DFT results

HLE17 run on YbCsF3 [Pm-3m, #221] finished: strong optical absorption onset E_onset at 10 μm⁻¹ = 10.36 eV, reflectivity R(λ = 589 nm) = 3.772 %, optical constant n at 589 nm = 1.482, k at 589 nm = 0.000, optical constant n at 193 nm = 1.565, k at 193 nm = 0.000